DFT results

DFT (r2SCAN) run on NaBiS2 (R-3m) finished: net magnetic moment μ = 0.00 μB per atom
r2SCAN, of the electrons alone, at long wavelengths run on LiY3SiSe6S (#173) finished: Δn = 0.027